When MgZnSi₂SbP₃ [#1] is calculated with DFT-PBEsol, the formation energy is -0.2 eV/atom.
We ran DFT-PBEsol on GdLuCo₂Si₂ [#74] and found that its density of states within about 0.4 eV of the Fermi level is 0.786 states/eV per atom, its spin polarisation near the Fermi level is 8.84 %, its shear modulus (Hill average) is 59.34 GPa, its Young's modulus (Hill average) is 149.7 GPa, its highest zone-centre vibration of the computed cell is 373.3 cm⁻¹ and its largest spin moment on one atom is 7.074 μB.
We ran DFT-HSE06 on ScHfMo4 [F-43m] and found that its density of states within about 0.2 eV of the Fermi level is 0.591 states/eV per atom, its shear modulus (Hill average) is 68.60 GPa, its Young's modulus (Hill average) is 184.1 GPa, its elastic constant C11 is 267.0 GPa, its elastic constant C12 is 157.0 GPa and its elastic constant C44 is 79.54 GPa.
We ran r2SCAN+D4 on Ga₃PO₇ [#160] and found that its static dielectric constant is 9.
We ran DD-RSH-CAM on LaYTa₂O₈ [#3] ((001) in-plane biaxial strain of +2.4%) and found that its calculated band gap is 6.8 eV.
When Ti₂VSi₃ [#38] (at a pressure of 4 GPa) is calculated with DFT (LDA), the density of states within about 0.2 eV of the Fermi level is 0.643 states/eV per atom.
When Cs2MnCl5Br [I4mm] is calculated with SCAN+rVV10, the net magnetic moment is 0.3 μB/atom.
We ran PET-MAD-S 1.6 (machine-learned potential) on AgCd₂AlS₄ [#121] and found that its bulk modulus is 62 GPa.